Simulation summary

W on In's site next to a vacancy of Ga in InGaZnO4 (P2/m) (with its cations ordered, on the In site with 6 O neighbours at a mean 2.19 Å, net spin 0 μB at charge 0 and 1 μB at charge -1, in a metastable form at charge 0) was studied in HISS + one-dimensional multiphonon theory with HSE06 coupling (remark: the same atoms are lower as another defect; such values missed their lab check badly, and real capture can be far faster), where its direct nonradiative multiphonon electron capture cross section at T = 300 K, initial charge state 0 equals 3.4e-15 cm².

Within DD-RSH-CAM, the Bi_S defect in ordered ZnSe0.25S0.75 (P-43m) (atomically ordered alloy) (remark: this method missed its lab check on levels) is found to have a luminescence band width at 300 K for capture of a hole by the defect with charge -1 of 0.37 eV.

Within ωB97M-V//r2SCAN+rVV10, the reaction Ga(Me2amd)2* + F* + H(Me2amd)(g) → Ga(Me2amd)3* + HF(g) (Me2amd = N,N'-dimethylacetamidinate) at a top Ga atom (originally bonded to 5 F) on GaF3(01-12) (5-fold-coordinated site) (2.01 nm² surface cell) (remark: not checked against measurements; a state may be metastable) is found to have an energy change on ligand uptake of 0.94 eV.

Within HSE06, interstitial O near the interface of SiO2 on the polar faces of Al0.25Ga0.75N (2.4 Å into the Al0.25Ga0.75N from interface 2, the N face, (000-1), of Al0.25Ga0.75N against SiO2, bonded to 2 Al + 2 Ga at charge +2, bonded to 2 Al + 1 Ga at charge -2) (remark: one site in one model; a metastable level; includes a wider rearrangement of the stack; not converged with the cell's size; an unsure charge correction; this method missed its lab check) is found to have an E(-1/-2) − EV, with EV of Al0.25Ga0.75N of 1.93 eV, an Ec − E(-1/-2), Al0.25Ga0.75N of 1.79 eV, a thermodynamic transition level ε(-1/-2) relative to the valence band maximum of amorphous SiO2 of 2.84 eV and a (-1/-2) charge transition level below the CBM of amorphous SiO2 of 4.63 eV.

Within LAK on r2SCAN geometries, a Zn atom (bonded to 4 O; 3.74 Å from the defect) at interstitial H (charge -1; as H on metal; nearest metals Zn at 1.6 Å, In at 1.9 Å, Zn at 2.7 Å, Zn at 3.0 Å and Zn at 3.1 Å) in amorphous In-Zn-O with In:Zn = 1:3 (remark: such values missed their lab check; a learned potential made the glass; usually not the lowest form at this charge) is found to have an electric quadrupole interaction constant C_Q(⁶⁷Zn) of -30.5 MHz.

the SiH3N(CH3)2* → N(CH3)2* + SiH3* step on Si-terminated tetragonal-phase WSi2(112) at an W pre-coverage of 18.5 nm⁻² (surface cell area 1.24 nm²) was studied in rev-vdW-DF2 (remark: this method missed its lab check on clean surfaces' barriers; a pose with a barely broken bond is lower; an adsorbed state may be short-lived; it may split as it lands; the barrier may be too high, as the path starts above the reactants' lowest state; the layer is metastable; further bonds break past the saddle), where its ETS − EIS, with the adsorbed reactant as initial state equals 0.94 eV.

Within DD-PBE0 on HSE06 geometries, Pd on Si's site in 4H-SiC (P63mc) (4H polytype, charge 0, spin 1, on the hexagonal site of Si, about Cs symmetry, nucleus: C with 4 Si at 1.88 to 1.89 Å, 4.75 Å from the atom with the most spin, mean of 6 alike) (remark: the ground state is unsure) is found to have an A_iso(¹³C) of 5.38 MHz, a b(¹³C) (where A∥ = a + 2b) of 1.02 MHz and an atomic spin population (Voronoi partitioning) of 0.018 electrons.

Within binary-encounter-Bethe (BEB) theory on G0W0 levels//ωB97X-D3(BJ), gaseous CoCp(OH2) (name: aqua(cyclopentadienyl)cobalt) (remark: not checked against measurements) is found to have a peak total electron-impact ionisation cross-section of 20.9 Å² and a peak position of the electron-impact ionization cross section of 80 eV.

gaseous AsO2I (name: iododioxoarsenic) was studied in binary-encounter-Bethe (BEB) theory on Hartree-Fock orbitals with an ωB97M-V threshold (remark: this method missed its lab check), where its peak total electron-impact ionisation cross-section equals 9.62 Å².

Within LAK with a full core hole on r2SCAN geometries, an O atom (neighbours In at 2.06 Å (which has 5 O), In at 2.11 Å (5 O), In at 2.14 Å (6 O)) in amorphous In-Ga-O with In:Ga = 1:1 (quenched sample no. 8, free of defects, convolved with a 1 eV broadening function, energies calibrated on the observed peak of ZnO) (remark: such values missed their lab check; a learned potential made the glass) is found to have an oxygen K-edge XAS onset (0.25 Mb cross-section threshold) of 531.22 eV, an intensity-weighted mean energy of the O K-edge absorption (528–548 eV) of 538.18 eV, an E_peak (O K-edge XAS, peak 1 of 3) of 532.8 eV, an energy of the 2nd of 3 peaks in the O K-edge XANES of 536.0 eV and a photon energy at the 3rd of 3 O K-edge absorption maxima of 538.1 eV.

Within r²SCAN, a perfect crystal of fcc Cu (uniaxial tensile strain perpendicular to (513) at 0 K, no Poisson contraction or shear, minimal cell precluding slip, positive in tension) is found to have a tensile stress at 31.5% strain of 22.3 GPa, a tensile stress at 33% strain of 22.2 GPa, a tensile stress at 36% strain of 22.0 GPa and a tensile stress at 39% strain of 21.7 GPa.

Within r²SCAN, an O vacancy with added 2 F near the interface of Al2O3 on As-terminated GaAs(001) (1.8 Å into the amorphous Al2O3 from interface 1, the upper As-terminated (001) face of GaAs against Al2O3) (remark: one site in one model; shallow levels aren't counted) is found to have a lowest-energy charge state over the entire GaAs bandgap of 0.00 e.

The Ir_Si defect in β-Si3N4 (P6_3/m) (charge -1, spin 1, about Cs symmetry, nucleus: Ir with 5 N at 1.94 to 2.51 Å, part of the defect and with the most spin) was studied in HSE06 (remark: transition-metal guests' couplings missed their lab check; the ground state is unsure; much of the isotropic part may be the PAW potential's error; the PAW potential made test molecules' isotropic parts too large; the orbital term is left out, and may be large; the isotropic part lacks core polarization; in a test radical the isotropic part was over 25% off the all-electron value), where its principal value of A(¹⁹³Ir) with the smallest absolute value equals -40.4 MHz, its intermediate-magnitude principal component of the Ir-193 HFC tensor equals -42.2 MHz and its largest-magnitude principal value of the ¹⁹³Ir hyperfine tensor equals -109 MHz.

The Al_i defect in sinoite (Si2ON2) was studied in r2SCAN with HSE06 band edges (remark: a lower state may be missing; the guest may have taken a host atom's site; the host's gap may be too narrow), where its (0/+) level relative to the valence band maximum equals 3.77 eV and its donor ionization energy (0/+) equals 2.84 eV.

gaseous BrNO (name: nitrosyl bromide) was studied in binary-encounter-Bethe (BEB) theory on G0W0 levels//ωB97X-D3(BJ) (remark: this method missed its lab check), where its peak total electron-impact ionisation cross-section equals 7.43 Å².

Within r2SCAN+rVV10//rev-vdW-DF2, PtF6* + Al* -> PtF5* + AlF* on Pt (111) (remark: the same calculation in rev-vdW-DF2 missed its lab check; a lower minimum lies just before the saddle; no saddle was found on the path; the top lies below the separated reactants or products) is found to have a maximum energy along the proposed reaction path, relative to the separately adsorbed reactants of -0.25 eV.

the reaction RuF* → Ru* + F* on Ru/Si-terminated CsCl-type RuSi(110) precovered with 14.4 Ru per nm² (0.97 nm² cell) was studied in optB88-vdW//rev-vdW-DF2 (remark: the same calculation in rev-vdW-DF2 missed its lab check on clean surfaces' barriers; the surface itself rearranges; the program warned about an electronic state), where its ETS − EIS, with the adsorbed reactant as initial state equals 0.70 eV, its transition-state energy relative to the separately adsorbed products equals 0.77 eV and its coverage-induced shift of the transition-state energy from its clean-surface value, both relative to the gas phase equals -1.94 eV.

A Mo atom (bonded to 1 O at 2.21 Å, 9 Mo at 2.59 to 3.25 Å and 1 Al at 2.75 Å; bonded to the added Al; in the electrode's outer plane) at Al on Mo's site (1.0 Å outside the electrode's outer plane) in a stack of Mo(110)–amorphous Al2O3–Mo(110) junction with O added at an areal density of 6.2 nm⁻² was studied in r2SCAN ΔSCF (remark: atoms' shifts narrowly missed their lab check; one small model of the interface; the stack has a lower, rebuilt form), where its Mo 3d core-level shift relative to the same atom in the defect-free structure equals -0.27 eV.

An O atom (bonded to 1 In and 2 Ga; 3.20 Å from the defect) at an O vacancy (charge +2; the missing O was bonded to 3 Ga; nearest metals Ga at 2.4 Å, Ga at 2.8 Å, Ga at 2.9 Å, Ga at 3.2 Å and Ga at 3.3 Å) in amorphous 1:4:1 indium-gallium-zinc oxide was studied in LAK on r2SCAN geometries (remark: such values missed their lab check; a learned potential made the glass; includes a lasting rearrangement of the glass), where its ¹⁷O quadrupole coupling C_Q (eQV_zz/h) equals 4.89 MHz.

Y migration by the vacancy mechanism in Ir (Fm-3m) (on Ir's site, paired with a vacancy of Ir) was studied in r²SCAN, where its QTAIM charge of Y in the ground-state configuration equals 1.67 e, its Y magnetic moment in the lowest-energy configuration equals 0 μB, its relaxation volume Ω_rel of the lowest-energy state equals 3.2 Å³ and its minimum Y-Ir distance in the ground state equals 2.71 Å.

A recoiling Ga atom in GaN (P6_3mc) (one trajectory in a 192-atom wurtzite supercell at 0 K, primary knock-on atom bound to 4 N and given 74 eV of kinetic energy, impulse approx. 3° from [11-20] and 33° from aiming at a bonded neighbour, launch line offset 0.2 Å from the Ga atom 3.2 Å ahead) was studied in r2SCAN molecular dynamics (remark: the pseudopotentials are a few % off in the closest collision), where its PE at 651.34 fs, referenced to the perfect lattice equals 19.87 eV.

oxygen vacancy with incorporated hydrogen near the interface between amorphous HfO2 and the amorphous Al2O3 beneath it (0.9 Å into the a-HfO2 from interface 1) was studied in HISS (remark: one site in one model; includes a wider rearrangement of the stack; its depth differs with its charge; the same calculation in HSE06 missed its lab check), where its thermodynamic transition level ε(+1/-1) relative to the valence band maximum of amorphous HfO2 equals 5.22 eV.

Within r2SCAN on HSE06 geometries, a Zr_Hf-Ta_Hf pair in monoclinic HfO2 (P2_1/c) (charge -1, spin 1, about C1 symmetry, nucleus: Hf with 7 O at 2.06 to 2.24 Å, 4.04 Å from the atom with the most spin) (remark: hardly checked against measurements for such a metal; the isotropic part lacks core polarization) is found to have a Hf-177 isotropic HFCC of 4.01 MHz and a ¹⁷⁷Hf anisotropic hyperfine parameter b (A∥ = a + 2b) of 0.36 MHz.

Sb migration by the interstitial mechanism in rutile GeO2 (P42/mnm) (path: the lowest for long-range travel, charge +3) was studied in r²SCAN (remark: a rival form or path lies close; not checked against measurements), where its energy barrier to migration with the cell volume changed hydrostatically by -1.5% equals 2.822 eV, its energy barrier to migration with the cell volume changed hydrostatically by +1.5% equals 2.770 eV, its diffusion barrier at -2% equibiaxial strain in the (001) plane equals 3.024 eV, its activation energy for migration in the most favorable orientation, uniaxially stressed along [100] to -1% strain equals 2.770 eV and its activation energy for migration in the most favorable orientation, uniaxially stressed along [100] to +1% strain equals 2.681 eV.